Relaxed structures from a DFT study of the ligand transfer Cl* + Hdmae → dmae* + HCl (dmae = 2-dimethylaminoethoxide), which hands dmae to a top Mg atom (originally bonded to 5 Cl) on MgCl2(10-14)

They can include metastable forms and reference structures, such as a clean host or a free molecule. Learned potentials proposed many of the starting structures, and made any amorphous part.

A slab (C4Cl48H11Mg24NO), relaxed in r2SCAN+rVV10 with the first 18 atoms held:
89
Lattice="13.0282 0 0 -5.1109 11.9838 0 0 0 25" pbc="T T F"
Cl 9.892 1.832 6.002
Cl 6.869 3.83 6.003
Cl 3.846 5.826 6.003
Cl 0.823 7.823 6.002
Cl -2.2 9.82 6
Cl 7.805 11.818 6
Cl 5.068 1.102 6.438
Cl 2.045 3.099 6.439
Cl -0.978 5.096 6.438
Cl 9.027 7.093 6.437
Cl 6.004 9.091 6.437
Cl 2.981 11.088 6.438
Mg 7.574 1.609 6.532
Mg 4.551 3.606 6.533
Mg 1.528 5.603 6.533
Mg -1.496 7.6 6.531
Mg 8.51 9.597 6.531
Mg 5.486 11.595 6.531
Mg 4.966 0.945 8.916
Mg 1.927 2.931 8.917
Mg -1.095 4.921 8.92
Mg 8.915 6.914 8.925
Mg 5.896 8.924 8.917
Mg 2.877 10.934 8.919
Cl 2.514 0.51 8.956
Cl 7.436 1.399 8.962
Cl -0.528 2.501 8.971
Cl 4.407 3.391 8.959
Cl 9.48 4.49 8.991
Cl 1.38 5.382 8.955
Cl 6.462 6.498 8.979
Cl -1.644 7.376 8.956
Cl 3.441 8.507 8.965
Cl 8.366 9.372 8.956
Cl 0.423 10.503 8.965
Cl 5.345 11.38 8.959
Cl 4.897 0.844 11.431
Cl 1.863 2.834 11.425
Cl -1.137 4.84 11.427
Cl 3.915 5.974 11.43
Cl 8.857 6.828 11.442
Cl 0.896 7.957 11.446
Cl 5.83 8.833 11.436
Cl -2.108 9.944 11.442
Cl 2.808 10.829 11.436
Cl 7.912 11.933 11.412
Mg 2.455 0.427 11.463
Mg -0.613 2.407 11.492
Mg 9.43 4.37 11.511
Mg 6.408 6.406 11.496
Mg 3.378 8.42 11.474
Mg 0.364 10.417 11.473
Cl 9.994 1.957 11.615
Cl 6.952 3.981 11.556
Mg 3.741 5.734 13.834
Mg 7.766 11.727 13.808
Mg 0.748 7.747 13.859
Mg -2.257 9.739 13.854
Cl 2.355 0.239 13.959
Cl -0.58 2.233 13.976
Mg 6.78 3.763 14.034
Cl 9.423 4.329 13.973
Cl 6.222 6.313 13.991
Cl 3.24 8.248 13.971
Cl 0.245 10.242 13.974
Cl 7.461 1.477 14.205
Mg 9.851 1.856 14.253
Cl 4.391 3.504 14.298
Cl 5.462 11.499 14.341
Cl 8.461 9.518 14.443
Cl 1.431 5.537 14.451
Cl -1.561 7.533 14.468
O 7.174 4.189 16.02
H 7.531 5.079 16.123
H 11.761 1.266 16.619
N 9.81 2.057 16.584
H 11.685 3.036 16.639
H 8.233 0.648 16.755
H 9.612 4.134 16.818
H 4.74 11.957 16.85
H 7.152 2.383 16.912
C 11.222 2.125 17.015
C 9.233 0.817 17.147
C 7.628 3.344 17.089
C 9.144 3.228 17.212
H 7.234 3.754 18.021
H 11.288 2.109 18.111
H 9.203 0.877 18.243
H 9.376 3.187 18.288

A slab (C4Cl48H11Mg24NO), relaxed in r2SCAN+rVV10 with the first 18 atoms held:
89
Lattice="13.0282 0 0 -5.1109 11.9838 0 0 0 25" pbc="T T F"
Cl 9.892 1.832 6.002
Cl 6.869 3.83 6.003
Cl 3.846 5.826 6.003
Cl 0.823 7.823 6.002
Cl -2.2 9.82 6
Cl 7.805 11.818 6
Cl 5.068 1.102 6.438
Cl 2.045 3.099 6.439
Cl -0.978 5.096 6.438
Cl 9.027 7.093 6.437
Cl 6.004 9.091 6.437
Cl 2.981 11.088 6.438
Mg 7.574 1.609 6.532
Mg 4.551 3.606 6.533
Mg 1.528 5.603 6.533
Mg -1.496 7.6 6.531
Mg 8.51 9.597 6.531
Mg 5.486 11.595 6.531
Mg 4.963 0.94 8.921
Mg 1.928 2.926 8.922
Mg -1.088 4.924 8.924
Mg 8.913 6.922 8.913
Mg 5.895 8.934 8.917
Mg 2.876 10.931 8.923
Cl 2.513 0.505 8.974
Cl 7.435 1.395 8.961
Cl -0.526 2.5 8.992
Cl 4.404 3.386 8.958
Cl 9.488 4.491 8.972
Cl 1.383 5.38 8.958
Cl 6.456 6.509 8.96
Cl -1.641 7.376 8.955
Cl 3.441 8.508 8.974
Cl 8.366 9.381 8.953
Cl 0.423 10.5 8.975
Cl 5.344 11.386 8.96
Cl 4.902 0.842 11.442
Cl 1.879 2.835 11.435
Cl 6.927 3.971 11.432
Cl -1.146 4.841 11.437
Cl 8.849 6.841 11.409
Cl 5.833 8.839 11.434
Cl 2.81 10.834 11.443
Mg 2.452 0.418 11.489
Mg -0.591 2.409 11.517
Mg 9.421 4.39 11.477
Cl 3.921 5.967 11.451
Mg 6.404 6.42 11.473
Cl 0.909 7.951 11.462
Mg 3.384 8.421 11.486
Cl -2.101 9.939 11.457
Mg 0.367 10.409 11.487
Cl 7.91 11.936 11.453
Cl 9.994 1.97 11.641
Mg 6.816 3.775 13.853
Cl 9.264 4.415 13.915
Mg 3.784 5.752 13.869
Mg 0.78 7.746 13.88
Mg -2.24 9.727 13.876
Mg 7.769 11.713 13.87
Cl 2.366 0.23 13.981
Cl -0.545 2.249 13.996
Cl 6.272 6.281 13.97
Cl 3.271 8.251 13.98
Cl 0.258 10.236 13.982
Mg 9.945 1.845 14.22
Cl 4.497 3.547 14.432
Cl 8.481 9.489 14.433
Cl 5.477 11.502 14.411
Cl 7.528 1.598 14.464
Cl 1.47 5.529 14.454
Cl -1.531 7.512 14.475
H 11.23 4.166 16.078
O 10.06 2.447 16.173
H 9.675 5.801 16.339
H 9.19 2.839 16.428
H 7.967 5.94 16.736
C 10.987 3.367 16.784
H -1.13 2.822 17.024
C 8.949 5.698 17.143
N 8.949 4.332 17.665
H 9.191 6.428 17.931
C 10.299 3.899 18.031
H 7.009 4.476 18.418
H 10.892 4.703 18.489
H 10.211 3.086 18.755
C 8.006 4.203 18.766
H 7.978 3.17 19.113
H 8.263 4.855 19.615

A slab (C4Cl48H11Mg24NO), relaxed in r2SCAN+rVV10 with the first 18 atoms held:
89
Lattice="13.0282 0 0 -5.1109 11.9838 0 0 0 25" pbc="T T F"
Cl 9.892 1.832 6.002
Cl 6.869 3.83 6.003
Cl 3.846 5.826 6.003
Cl 0.823 7.823 6.002
Cl -2.2 9.82 6
Cl 7.805 11.818 6
Cl 5.068 1.102 6.438
Cl 2.045 3.099 6.439
Cl -0.978 5.096 6.438
Cl 9.027 7.093 6.437
Cl 6.004 9.091 6.437
Cl 2.981 11.088 6.438
Mg 7.574 1.609 6.532
Mg 4.551 3.606 6.533
Mg 1.528 5.603 6.533
Mg -1.496 7.6 6.531
Mg 8.51 9.597 6.531
Mg 5.486 11.595 6.531
Mg 4.962 0.941 8.922
Mg 1.932 2.928 8.92
Mg -1.092 4.92 8.917
Mg 8.911 6.926 8.916
Mg 5.897 8.922 8.92
Mg 2.876 10.932 8.919
Cl 2.509 0.506 8.971
Cl 7.434 1.397 8.963
Cl -0.521 2.496 8.979
Cl 4.407 3.387 8.961
Cl 9.477 4.493 8.961
Cl 1.381 5.38 8.956
Cl 6.463 6.502 8.978
Cl -1.642 7.376 8.954
Cl 3.442 8.507 8.966
Cl 8.366 9.383 8.953
Cl 0.423 10.499 8.968
Cl 5.345 11.379 8.959
Cl 4.893 0.836 11.435
Cl 1.869 2.833 11.437
Cl -1.154 4.834 11.419
Cl 3.929 5.973 11.422
Cl 8.863 6.855 11.415
Cl 5.834 8.83 11.441
Cl 2.81 10.825 11.437
Mg 2.452 0.418 11.484
Mg -0.593 2.409 11.501
Mg 9.393 4.385 11.453
Mg 6.421 6.399 11.509
Cl 0.9 7.95 11.451
Mg 3.384 8.416 11.474
Cl -2.109 9.937 11.459
Mg 0.364 10.413 11.478
Cl 7.905 11.928 11.462
Cl 9.999 1.952 11.569
Cl 6.951 4.003 11.599
Mg 3.774 5.716 13.812
Cl 9.389 4.433 13.895
Mg 0.774 7.732 13.864
Mg -2.24 9.729 13.873
Mg 7.764 11.714 13.876
Cl 2.355 0.234 13.984
Cl -0.616 2.228 13.988
Cl 6.234 6.337 14.037
Cl 3.252 8.237 13.969
Cl 0.255 10.234 13.977
Cl 7.485 1.503 14.128
Mg 9.859 1.729 14.081
Mg 6.935 3.855 14.229
Cl 4.502 3.501 14.257
Cl 1.471 5.512 14.443
Cl -1.529 7.521 14.495
Cl 8.484 9.496 14.464
Cl 5.469 11.451 14.461
H 10.285 3.417 15.836
O 9.991 2.516 16.027
H 9.156 5.1 16.522
H 7.728 6.113 16.513
N 7.301 4.059 16.556
H 5.539 5.215 16.635
H 7.255 1.973 16.694
H 5.296 3.483 16.906
C 8.153 5.202 16.931
C 5.954 4.325 17.106
C 7.766 2.796 17.192
C 9.26 2.523 17.264
H 9.377 1.524 17.687
H 9.755 3.227 17.935
H 8.211 5.304 18.023
H 7.449 2.798 18.248
H 6.015 4.494 18.19

A slab (C4Cl47H10Mg24NO), relaxed in r2SCAN+rVV10 with the first 18 atoms held:
87
Lattice="13.0282 0 0 -5.1109 11.9838 0 0 0 25" pbc="T T F"
Cl 9.892 1.832 6.002
Cl 6.869 3.83 6.003
Cl 3.846 5.826 6.003
Cl 0.823 7.823 6.002
Cl -2.2 9.82 6
Cl 7.805 11.818 6
Cl 5.068 1.102 6.438
Cl 2.045 3.099 6.439
Cl -0.978 5.096 6.438
Cl 9.027 7.093 6.437
Cl 6.004 9.091 6.437
Cl 2.981 11.088 6.438
Mg 7.574 1.609 6.532
Mg 4.551 3.606 6.533
Mg 1.528 5.603 6.533
Mg -1.496 7.6 6.531
Mg 8.51 9.597 6.531
Mg 5.486 11.595 6.531
Mg 4.96 0.937 8.919
Mg 1.936 2.934 8.917
Mg -1.088 4.933 8.914
Mg 8.913 6.935 8.924
Mg 5.897 8.911 8.928
Mg 2.874 10.929 8.918
Cl 2.507 0.51 8.974
Cl 7.429 1.393 8.959
Cl -0.516 2.509 8.962
Cl 4.411 3.385 8.962
Cl 9.486 4.521 8.978
Cl 1.387 5.387 8.954
Cl 6.472 6.493 9.004
Cl -1.638 7.389 8.954
Cl 3.441 8.508 8.976
Cl 8.363 9.385 8.955
Cl 0.421 10.496 8.968
Cl 5.344 11.371 8.958
Cl 4.895 0.829 11.436
Cl 9.973 1.981 11.411
Cl 1.864 2.837 11.433
Cl -1.126 4.848 11.417
Cl 3.937 5.972 11.408
Cl 8.86 6.872 11.443
Cl 2.804 10.832 11.444
Cl 7.883 11.946 11.439
Mg 2.442 0.424 11.49
Mg -0.588 2.422 11.479
Mg 9.432 4.45 11.494
Cl 0.902 7.953 11.453
Mg 3.389 8.413 11.49
Cl 5.837 8.821 11.454
Cl -2.124 9.947 11.453
Mg 0.351 10.401 11.477
Cl 7.008 3.956 11.596
Mg 6.423 6.375 11.552
Mg 9.727 1.807 13.807
Mg 3.794 5.662 13.797
Mg 7.673 11.739 13.85
Cl 9.464 4.352 13.938
Mg 0.774 7.718 13.869
Mg -2.295 9.737 13.865
Cl 2.312 0.24 13.98
Cl -0.707 2.233 13.963
Cl 4.476 3.391 14.032
Cl 3.253 8.223 13.968
Cl 0.241 10.249 13.973
Cl 6.231 6.234 14.054
Mg 6.949 3.659 14.162
O 7.868 1.887 14.401
Cl 1.488 5.494 14.428
Cl -1.546 7.539 14.449
Cl 8.405 9.527 14.41
Cl 5.332 11.556 14.381
H 7.099 0.237 15.406
C 7.547 1.218 15.607
H 5.549 1.914 16.044
H 8.456 1.026 16.196
C 6.56 2.036 16.439
N 6.873 3.483 16.379
H 8.964 3.215 16.541
H 4.857 4.009 16.645
H 8.386 4.829 16.942
C 8.162 3.766 17.027
H 6.023 5.309 16.976
C 5.827 4.242 17.08
H 6.562 1.684 17.481
H 8.13 3.488 18.088
H 5.812 3.987 18.147

A slab (C4Cl48H11Mg24NO), relaxed in r2SCAN+rVV10 with the first 18 atoms held:
89
Lattice="13.0282 0 0 -5.1109 11.9838 0 0 0 25" pbc="T T F"
Cl 9.892 1.832 6.002
Cl 6.869 3.83 6.003
Cl 3.846 5.826 6.003
Cl 0.823 7.823 6.002
Cl -2.2 9.82 6
Cl 7.805 11.818 6
Cl 5.068 1.102 6.438
Cl 2.045 3.099 6.439
Cl -0.978 5.096 6.438
Cl 9.027 7.093 6.437
Cl 6.004 9.091 6.437
Cl 2.981 11.088 6.438
Mg 7.574 1.609 6.532
Mg 4.551 3.606 6.533
Mg 1.528 5.603 6.533
Mg -1.496 7.6 6.531
Mg 8.51 9.597 6.531
Mg 5.486 11.595 6.531
Mg 4.966 0.945 8.916
Mg 1.927 2.932 8.917
Mg -1.095 4.921 8.921
Mg 8.915 6.914 8.925
Mg 5.896 8.924 8.917
Mg 2.877 10.933 8.919
Cl 2.514 0.51 8.956
Cl 7.436 1.399 8.962
Cl -0.528 2.501 8.971
Cl 4.406 3.391 8.96
Cl 9.48 4.49 8.991
Cl 1.38 5.382 8.955
Cl 6.462 6.498 8.98
Cl -1.644 7.375 8.956
Cl 3.441 8.507 8.965
Cl 8.366 9.372 8.956
Cl 0.423 10.503 8.965
Cl 5.345 11.38 8.959
Cl 4.897 0.843 11.431
Cl 1.863 2.834 11.425
Cl -1.137 4.84 11.427
Cl 3.914 5.974 11.431
Cl 8.858 6.828 11.442
Cl 0.896 7.957 11.447
Cl 5.83 8.833 11.436
Cl -2.108 9.943 11.442
Cl 2.808 10.829 11.436
Cl 7.912 11.933 11.411
Mg 2.454 0.427 11.462
Mg -0.613 2.406 11.492
Mg 9.43 4.37 11.511
Mg 6.408 6.405 11.496
Mg 3.378 8.42 11.474
Mg 0.364 10.416 11.473
Cl 9.994 1.957 11.615
Cl 6.952 3.981 11.556
Mg 3.74 5.734 13.835
Mg 7.766 11.726 13.807
Mg 0.747 7.747 13.859
Mg -2.257 9.74 13.854
Cl 2.355 0.238 13.959
Cl -0.581 2.232 13.977
Mg 6.78 3.764 14.035
Cl 9.423 4.327 13.974
Cl 6.223 6.313 13.991
Cl 3.241 8.248 13.971
Cl 0.245 10.242 13.974
Cl 7.459 1.477 14.201
Mg 9.848 1.853 14.251
Cl 4.391 3.505 14.301
Cl 5.461 11.497 14.337
Cl 8.461 9.518 14.444
Cl 1.431 5.538 14.452
Cl -1.561 7.534 14.469
O 7.177 4.189 16.02
H 7.541 5.077 16.119
H 11.75 1.245 16.617
N 9.804 2.048 16.582
H 11.685 3.016 16.643
H 8.219 0.649 16.748
H 9.617 4.125 16.822
H 4.721 11.948 16.841
H 7.145 2.387 16.921
C 11.216 2.106 17.015
C 9.22 0.81 17.141
C 7.629 3.346 17.092
C 9.144 3.221 17.214
H 7.239 3.764 18.023
H 11.281 2.086 18.111
H 9.19 0.866 18.238
H 9.376 3.176 18.289

A slab (C4Cl48H11Mg24NO), relaxed in r2SCAN+rVV10 with the first 18 atoms held:
89
Lattice="13.0282 0 0 -5.1109 11.9838 0 0 0 25" pbc="T T F"
Cl 9.892 1.832 6.002
Cl 6.869 3.83 6.003
Cl 3.846 5.826 6.003
Cl 0.823 7.823 6.002
Cl -2.2 9.82 6
Cl 7.805 11.818 6
Cl 5.068 1.102 6.438
Cl 2.045 3.099 6.439
Cl -0.978 5.096 6.438
Cl 9.027 7.093 6.437
Cl 6.004 9.091 6.437
Cl 2.981 11.088 6.438
Mg 7.574 1.609 6.532
Mg 4.551 3.606 6.533
Mg 1.528 5.603 6.533
Mg -1.496 7.6 6.531
Mg 8.51 9.597 6.531
Mg 5.486 11.595 6.531
Mg 4.968 0.947 8.925
Mg 1.934 2.931 8.919
Mg -1.095 4.919 8.92
Mg 8.911 6.92 8.918
Mg 5.894 8.92 8.916
Mg 2.876 10.935 8.919
Cl 2.516 0.51 8.969
Cl 7.437 1.401 8.964
Cl -0.521 2.497 8.98
Cl 4.41 3.391 8.961
Cl 9.476 4.488 8.974
Cl 1.379 5.38 8.956
Cl 6.461 6.494 8.97
Cl -1.644 7.373 8.955
Cl 3.436 8.51 8.96
Cl 8.364 9.377 8.953
Cl 0.423 10.505 8.968
Cl 5.344 11.38 8.958
Cl 4.903 0.844 11.443
Cl 1.877 2.836 11.434
Cl -1.153 4.83 11.426
Cl 3.912 5.971 11.409
Cl 8.855 6.844 11.421
Cl 0.895 7.954 11.442
Cl 5.828 8.826 11.427
Cl -2.108 9.939 11.448
Cl 2.808 10.83 11.438
Cl 7.913 11.937 11.434
Mg 2.463 0.422 11.48
Mg -0.586 2.413 11.5
Mg 9.389 4.383 11.475
Mg 6.407 6.385 11.488
Mg 3.378 8.418 11.468
Mg 0.363 10.415 11.478
Cl 10.001 1.951 11.589
Cl 6.95 3.988 11.629
Mg 3.757 5.735 13.805
Mg 7.762 11.696 13.834
Cl 9.415 4.376 13.923
Mg 0.758 7.735 13.856
Mg -2.249 9.722 13.862
Cl 2.358 0.219 13.975
Cl -0.543 2.222 14
Cl 6.216 6.371 13.986
Cl 3.239 8.243 13.962
Cl 0.246 10.228 13.974
Mg 9.826 1.813 14.098
Cl 7.466 1.562 14.345
Cl 4.498 3.549 14.33
Mg 6.934 3.909 14.278
Cl 1.451 5.516 14.426
Cl 8.469 9.485 14.442
Cl 5.464 11.501 14.39
Cl -1.549 7.513 14.483
O 10.193 2.266 16.11
H 11.156 2.216 16.159
H 8.77 5.867 16.194
N 7.393 4.281 16.534
H 10.073 4.307 16.5
H 7.119 6.368 16.511
H 5.375 4.859 16.75
C 7.886 5.652 16.791
H 7.917 2.294 16.988
H 5.685 3.146 17.044
C 9.77 3.364 16.955
C 8.274 3.297 17.226
C 6.075 4.152 17.19
H 10.299 3.25 17.902
H 8.119 5.78 17.857
H 8.131 3.453 18.305
H 6.161 4.357 18.266

A slab (C4Cl48H11Mg24NO), relaxed in r2SCAN+rVV10 with the first 18 atoms held:
89
Lattice="13.0282 0 0 -5.1109 11.9838 0 0 0 25" pbc="T T F"
Cl 9.892 1.832 6.002
Cl 6.869 3.83 6.003
Cl 3.846 5.826 6.003
Cl 0.823 7.823 6.002
Cl -2.2 9.82 6
Cl 7.805 11.818 6
Cl 5.068 1.102 6.438
Cl 2.045 3.099 6.439
Cl -0.978 5.096 6.438
Cl 9.027 7.093 6.437
Cl 6.004 9.091 6.437
Cl 2.981 11.088 6.438
Mg 7.574 1.609 6.532
Mg 4.551 3.606 6.533
Mg 1.528 5.603 6.533
Mg -1.496 7.6 6.531
Mg 8.51 9.597 6.531
Mg 5.486 11.595 6.531
Mg 4.963 0.94 8.916
Mg 1.928 2.929 8.916
Mg -1.095 4.922 8.918
Mg 8.912 6.917 8.923
Mg 5.897 8.925 8.92
Mg 2.876 10.929 8.918
Cl 2.509 0.507 8.96
Cl 7.435 1.395 8.962
Cl -0.528 2.5 8.968
Cl 4.405 3.388 8.959
Cl 9.48 4.489 8.973
Cl 1.38 5.381 8.956
Cl 6.462 6.504 8.982
Cl -1.645 7.376 8.955
Cl 3.444 8.505 8.967
Cl 8.367 9.376 8.956
Cl 0.423 10.498 8.965
Cl 5.345 11.38 8.959
Cl 4.893 0.838 11.429
Cl 1.861 2.833 11.424
Cl -1.151 4.839 11.425
Cl 3.924 5.977 11.436
Cl 8.861 6.828 11.436
Cl 5.834 8.836 11.444
Cl -2.109 9.941 11.445
Cl 2.81 10.824 11.433
Cl 7.903 11.931 11.433
Mg 2.451 0.422 11.468
Mg -0.61 2.408 11.485
Cl 6.944 3.989 11.531
Mg 9.415 4.362 11.479
Mg 6.412 6.411 11.508
Cl 0.899 7.952 11.451
Mg 3.381 8.417 11.478
Mg 0.364 10.412 11.475
Cl 10.002 1.953 11.613
Mg 3.764 5.725 13.84
Mg 7.77 11.731 13.834
Cl 9.354 4.338 13.947
Mg 0.761 7.74 13.864
Mg -2.256 9.728 13.857
Cl 2.354 0.238 13.968
Cl -0.585 2.254 13.968
Mg 6.833 3.825 14.028
Cl 6.242 6.295 14.023
Cl 3.251 8.246 13.974
Cl 0.245 10.236 13.977
Cl 7.49 1.41 14.058
Cl 4.435 3.488 14.242
Mg 9.869 1.868 14.252
Cl 8.461 9.512 14.432
Cl 1.454 5.53 14.459
Cl -1.551 7.52 14.462
Cl 5.484 11.527 14.474
H 7.093 2.494 15.931
O 7.105 3.458 16.078
H 9.831 4.291 16.479
H 11.68 1.159 16.629
N 9.849 2.204 16.61
H -1.192 2.926 16.601
H 8.082 1.066 16.948
H 9.581 0.158 16.974
C 11.269 2.092 17.009
C 9.386 3.525 17.112
C 7.886 3.737 17.242
C 9.123 1.101 17.267
H 7.721 4.789 17.477
H 11.356 2.1 18.104
H 7.48 3.145 18.066
H 9.779 3.67 18.131
H 9.167 1.2 18.36

A slab (C4Cl47H10Mg24NO), relaxed in r2SCAN+rVV10 with the first 18 atoms held:
87
Lattice="13.0282 0 0 -5.1109 11.9838 0 0 0 25" pbc="T T F"
Cl 9.892 1.832 6.002
Cl 6.869 3.83 6.003
Cl 3.846 5.826 6.003
Cl 0.823 7.823 6.002
Cl -2.2 9.82 6
Cl 7.805 11.818 6
Cl 5.068 1.102 6.438
Cl 2.045 3.099 6.439
Cl -0.978 5.096 6.438
Cl 9.027 7.093 6.437
Cl 6.004 9.091 6.437
Cl 2.981 11.088 6.438
Mg 7.574 1.609 6.532
Mg 4.551 3.606 6.533
Mg 1.528 5.603 6.533
Mg -1.496 7.6 6.531
Mg 8.51 9.597 6.531
Mg 5.486 11.595 6.531
Mg 4.948 0.933 8.929
Mg 1.945 2.935 8.924
Mg -1.088 4.931 8.913
Mg 8.916 6.927 8.917
Mg 5.893 8.923 8.92
Mg 2.874 10.924 8.918
Cl 2.498 0.515 9
Cl 7.424 1.387 8.96
Cl -0.501 2.512 8.971
Cl 4.413 3.387 8.958
Cl 9.487 4.506 8.96
Cl 1.388 5.389 8.956
Cl 6.463 6.5 8.976
Cl -1.641 7.385 8.954
Cl 3.438 8.498 8.97
Cl 8.361 9.379 8.961
Cl 0.424 10.498 8.978
Cl 5.345 11.373 8.959
Cl 9.996 1.959 11.395
Cl 1.904 2.858 11.445
Cl 6.951 3.944 11.441
Cl -1.152 4.859 11.415
Cl 8.854 6.821 11.434
Cl 5.82 8.822 11.437
Cl -2.106 9.958 11.407
Cl 2.812 10.822 11.444
Mg 2.41 0.421 11.542
Cl 4.885 0.839 11.455
Mg -0.548 2.432 11.483
Mg 9.433 4.402 11.479
Cl 3.93 5.943 11.458
Mg 6.409 6.405 11.493
Cl 0.911 7.942 11.452
Mg 3.38 8.399 11.482
Mg 0.358 10.408 11.491
Cl 12.992 0.014 11.58
Mg 9.931 1.625 13.783
Mg -2.35 9.692 13.793
Cl -0.673 2.428 13.931
Mg 6.855 3.666 13.854
Mg 3.808 5.701 13.87
Mg 0.749 7.734 13.87
Cl 9.302 4.21 13.955
Cl 6.291 6.211 13.982
Cl 3.277 8.237 13.982
Cl 0.231 10.208 13.968
Cl 2.355 0.182 14.055
Cl 8.319 9.46 14.057
Mg 7.647 11.838 14.145
O 5.643 11.911 14.293
Cl 7.611 1.434 14.406
Cl 4.532 3.473 14.42
Cl 1.491 5.524 14.449
Cl -1.583 7.512 14.422
H 5.581 10.222 15.485
C 5.312 11.287 15.519
H 4.234 11.336 15.714
N 7.531 11.925 16.409
H -0.082 2.026 16.544
C 11.173 0.011 16.639
H 10.885 1.067 16.635
H 7.548 9.831 16.699
H 1.36 1.041 16.814
H -3.905 10.613 16.826
C 0.288 1.111 17
C 8.064 10.717 17.061
H 5.812 11.587 17.628
H 0.117 1.151 18.083
H 7.947 10.793 18.15
